Task: estimate the r2SCAN meta-GGA result for MoDyO$_{4}$F (P2$_{1}$/c, No. 14).
Answer: static ε$_{r}$ 9.9